DFT results

When TaTe2 [R3m] (at 6 GPa) is calculated with r2SCAN+D3(BJ), the C13 is 34.60 GPa, the C33 is 127.7 GPa, the C44 is 33.69 GPa and the ν_VRH is 0.259. We ran r2SCAN on Cd4MgS3Se2 [R3m] and found that its C13 is 39.44 GPa, its C33 is 91.61 GPa, its C44 is 14.34 GPa, its ν_VRH is 0.364, its longitudinal sound velocity vl (polycrystalline) is 4.121 km/s and its transverse wave speed cT in a polycrystalline solid is 1.907 km/s. When Sn2TeS6 [P-31m] is calculated with r2SCAN+D3(BJ), the C13 is 11.32 GPa, the C33 is 28.33 GPa, the C44 is 8.65 GPa and the ν_VRH is 0.257. When ZnCo2Y3 [P4/mmm] is calculated with r2SCAN, the C13 is 49.00 GPa, the C33 is 99.15 GPa, the C44 is 42.77 GPa, the largest local magnetic moment (spin contribution) is 1.467 μB, the ν_VRH is 0.261 and the longitudinal sound velocity vl (polycrystalline) is 4.477 km/s. We ran PBEsol on AlPd2Pt [P4/mmm] and found that its C13 is 180.3 GPa, its C33 is 280.5 GPa, its C44 is 108.0 GPa, its ν_VRH is 0.339, its longitudinal sound velocity vl (polycrystalline) is 4.990 km/s and its transverse wave speed cT in a polycrystalline solid is 2.463 km/s. When Eu4MgIn3 [R-3m] (on the lattice of Ca4MgIn3) is calculated with PBEsol, the C13 is 14.92 GPa, the C33 is 101.2 GPa, the C44 is 17.84 GPa, the largest local magnetic moment (spin contribution) is 6.843 μB, the ν_VRH is 0.299 and the longitudinal sound velocity vl (polycrystalline) is 3.106 km/s. We ran LDA on Ba3SSe2 [P-3m1] and found that its C13 is 35.06 GPa, its C33 is 68.33 GPa, its C44 is 37.07 GPa, its ν_VRH is 0.265, its longitudinal sound velocity vl (polycrystalline) is 4.003 km/s and its transverse wave speed cT in a polycrystalline solid is 2.262 km/s. When SrAu3Ni2 [P6/mmm] is calculated with PBEsol, the C13 is 95.64 GPa, the C33 is 213.7 GPa, the C44 is 61.13 GPa, the largest local magnetic moment (spin contribution) is 0.120 μB, the ν_VRH is 0.317 and the longitudinal sound velocity vl (polycrystalline) is 3.975 km/s. We ran PBEsol on ScAuO2 [R-3m] (fixed AgScO2 cell) and found that its C13 is 112.4 GPa, its C33 is 379.5 GPa, its C44 is 21.69 GPa, its ν_VRH is 0.359, its longitudinal sound velocity vl (polycrystalline) is 5.013 km/s and its transverse wave speed cT in a polycrystalline solid is 2.353 km/s. We ran vdW-DF-C09 on TaSe2 [R3m] (under 6 GPa) and found that its C13 is 42.08 GPa, its C33 is 156.8 GPa, its C44 is 32.48 GPa and its ν_VRH is 0.278. When BaHSeBr [P6_3mc] is calculated with AM05, the C13 is 9.96 GPa, the C33 is 15.85 GPa, the C44 is 9.50 GPa and the ν_VRH is 0.362. We ran PBEsol on SnPdGd [P-62m] and found that its C13 is 83.34 GPa, its C33 is 133.6 GPa, its C44 is 58.63 GPa, its largest local magnetic moment (spin contribution) is 7.002 μB, its ν_VRH is 0.302 and its longitudinal sound velocity vl (polycrystalline) is 4.081 km/s. When Ca3SeTe2 [P-3m1] is calculated with AM05, the C13 is 28.07 GPa, the C33 is 70.11 GPa, the C44 is 33.94 GPa, the ν_VRH is 0.233, the longitudinal sound velocity vl (polycrystalline) is 4.284 km/s and the transverse wave speed cT in a polycrystalline solid is 2.527 km/s. When MgZrS2 [P63/mmc] is calculated with r2SCAN, the C13 is 68.13 GPa, the C33 is 216.3 GPa, the C44 is 75.70 GPa, the ν_VRH is 0.233, the longitudinal sound velocity vl (polycrystalline) is 6.936 km/s and the transverse wave speed cT in a polycrystalline solid is 4.090 km/s. We ran r2SCAN on Ti2SiGeO8 [I-4m2] and found that its C13 is 177.5 GPa, its C33 is 404.9 GPa, its C44 is 91.98 GPa, its ν_VRH is 0.327, its longitudinal sound velocity vl (polycrystalline) is 9.018 km/s and its transverse wave speed cT in a polycrystalline solid is 4.576 km/s. We ran PBEsol on SnCdK2I6 [R3] and found that its C13 is 15.58 GPa, its C33 is 20.96 GPa, its C44 is 6.14 GPa, its ν_VRH is 0.376, its longitudinal sound velocity vl (polycrystalline) is 2.475 km/s and its transverse wave speed cT in a polycrystalline solid is 1.104 km/s. We ran PBEsol on Pt5Co [P4/mmm] and found that its C13 is 223.1 GPa, its C33 is 353.1 GPa, its C44 is 90.56 GPa, its largest local magnetic moment (spin contribution) is 1.923 μB, its orbital moment of the most magnetic element is 0.060 μB and its ν_VRH is 0.359. We ran r2SCAN on Pd3Mn2Ge [P-3m1] (under 6 GPa) and found that its C13 is 119.3 GPa, its C33 is 294.6 GPa, its C44 is 28.82 GPa, its largest local magnetic moment (spin contribution) is 4.190 μB, its ν_VRH is 0.413 and its longitudinal sound velocity vl (polycrystalline) is 4.781 km/s. We ran LDA on Pb2Ru [P4/mmm] and found that its C13 is 37.94 GPa, its C33 is 124.9 GPa, its C44 is 5.19 GPa and its ν_VRH is 0.392. When AlB4N5 [I-4] is calculated with GFN1-xTB (tight binding), the C13 is 186.5 GPa, the C33 is 534.1 GPa, the C44 is 261.2 GPa, the ν_VRH is 0.207, the empirically estimated Vickers hardness is 32.84 GPa and the longitudinal sound velocity vl (polycrystalline) is 13.19 km/s. When Ni2IrTa [P4/mmm] is calculated with HSE12s, the C13 is 204.8 GPa, the C33 is 378.1 GPa, the C44 is 160.7 GPa, the ν_VRH is 0.306, the longitudinal sound velocity vl (polycrystalline) is 5.295 km/s and the transverse wave speed cT in a polycrystalline solid is 2.801 km/s. When IrV [P4/mmm] (fixed VCu cell) is calculated with HSE06, the C13 is 314.5 GPa, the C33 is 456.4 GPa, the C44 is 115.7 GPa, the ν_VRH is 0.405, the longitudinal sound velocity vl (polycrystalline) is 5.876 km/s and the transverse wave speed cT in a polycrystalline solid is 2.352 km/s. We ran vdW-DF-cx on InK2H5 [P4/mmm] and found that its C13 is 8.32 GPa, its C33 is 58.35 GPa, its C44 is 9.39 GPa, its ν_VRH is 0.248, its longitudinal sound velocity vl (polycrystalline) is 3.609 km/s and its transverse wave speed cT in a polycrystalline solid is 2.088 km/s. We ran PBEsol on CuAgK2Te2 [P-6m2] and found that its C13 is 11.25 GPa, its C33 is 28.83 GPa, its C44 is 12.49 GPa, its ν_VRH is 0.255, its longitudinal sound velocity vl (polycrystalline) is 3.357 km/s and its transverse wave speed cT in a polycrystalline solid is 1.924 km/s.